Simulation summary

HfNiH3 [Cmcm], (021) surface by RPBE (remark: on (021), nearest to Ni) => dissociative chemisorption energy of H₂ with fragments on neighbouring sites at the RPBE level 0.28 eV
(101) L10 PdCd surface by RPBE (remark: on (101), next to Cd and Pd) => dissociative chemisorption energy of H₂ with fragments on neighbouring sites at the RPBE level 0.59 eV
(101) Rh₂SnTe surface [Pmn2₁] by RPBE (remark: on the Te side of (101), next to Rh) => dissociative chemisorption energy of H₂ with fragments on neighbouring sites at the RPBE level -0.06 eV
(001) Ti₇Rh₁₀Ga₃ surface [Cm] by RPBE (remark: on the first side of (001), nearest to Rh) => dissociative chemisorption energy of H₂ with fragments on neighbouring sites at the RPBE level -0.63 eV